Simulation summary

When HfMo2S8W (space group P-6m2) is calculated with PBEsol+DMFT, the largest lasting moment of a d shell in the paramagnet is 0.052 μB, the largest instantaneous moment of a d shell is 1.738 μB and the mass enhancement of the quasiparticles is 1.008.